First-principles data

With SevenNet-l3i5 (machine-learned potential), we obtain for Nb3HfV2GeSi2 (Amm2) a Hill-averaged shear modulus GH of 59.47 GPa, an aggregate Young's modulus Y (VRH) of 158.4 GPa, a highest Γ-point phonon frequency of the simulation cell of 369.0 1/cm, a ΔE_mix vs. P-62m Nb₃Hf₃GeSi₂ and P-62m Nb₃V₃GeSi₂ of -1.099 meV per atom, a Hill-averaged Poisson ratio of 0.332 and a polycrystalline longitudinal sound velocity of 5.469 km/s.